| Formula | Symmetry | System | Method | Remark | Calculated band gap E_g [eV] |
|---|---|---|---|---|---|
| rhombohedral In₄ZnP₄S(112̄0) surface | R3m | 4.1 Å thick film | DFT-r2SCAN | - | 2.05 |
| LaAuGaAl2 | Imm2 | (100) surface, 8.6 Å film | DFT-HSE06 | - | 0.00 |
| orthorhombic Al₄Se₄TeS | Pmm2 | - | GW (G0W0@r2SCAN) | - | 3.83 |
| orthorhombic Ga₂BaGe₂(110) surface | Cmcm | 12.2 Å thick film | DFT-PBEsol | - | 0.00 |
| monoclinic Pt₃Hf₂S₇Se₃ | Cm | freestanding sheet, 1-layer slab | HSE06+D3(BJ) | - | 1.52 |
| rock-salt TiO | - | - | GW (G0W0@PBEsol) | - | 0.00 |
| tetragonal CuPt₃Co₂(101) surface | P4/mmm | 10.4 Å thick film | DFT-PBEsol | - | 0.00 |
| monoclinic AlGa₂InS₆ | C2/c | - | DFT-HSE06 | - | 2.28 |
| cubic MoLuRa₂O₆ | Fm3̄m | - | HISS | - | 0.00 |
| tetragonal Ru₆Nb₃TaCa₂ | I4mm | - | DFT-r2SCAN | - | 0.00 |
| monoclinic Au₂Ba₄S₄BrCl | P2/m | - | GW (G0W0@PBE) | doubtful: the cells may differ in a second way, such as a distortion that only some of them made, so their differences needn't come from the stated change | 3.29 |
| tetragonal AuNiPd₂(110) surface | P4/mmm | 3.9 Å thick film | HSE12 | - | 0.00 |
| tetragonal NiRhMg₄(110) surface | P4/mmm | 6.6 Å thick film | DFT-r2SCAN | - | 0.00 |
| PdAu4SnAs2 | Immm | - | DFT-HSE06 | - | 0.00 |
| tetragonal In₂SeS₄ | I4/m | - | B3LYP | - | 3.13 |
| cubic Sc₆Si₂C(111) surface | Fm3̄m | 5.0 Å thick film | HSE12s | - | 0.00 |
| monoclinic AgScSrTe₃(010) surface | P2₁/m | 8.5 Å thick film | HISS+SOC | - | 2.25 |
| hexagonal SnAgNb₄C₂(112̄0) surface | P6̄m2 | 6.3 Å thick film | DFT-r2SCAN | - | 0.00 |
| rhombohedral Zn₂AgSc₄Mg(112̄0) surface | R3̄m | 9.6 Å thick film | HSEsol | - | 0.00 |
| orthorhombic AlPtCa(100) surface | Pnma | 10.6 Å thick film | DFT-HSE06 | - | 0.00 |
| tetragonal CuAu₂(001) surface | I4/mmm | 21.9 Å thick film | DFT-HSE06 | - | 0.00 |
| rhombohedral IrO₃(112̄0) surface | R3̄c | 4.8 Å thick film | DFT-PBEsol | - | 0.00 |
| tetragonal ZrPdAs₂(100) surface | P4/nmm | 3.9 Å thick film | DFT-HSE06 | - | 0.00 |
| orthorhombic Cu₂SrBaGe₆ | Amm2 | - | DFT-HSE06 | - | 0.00 |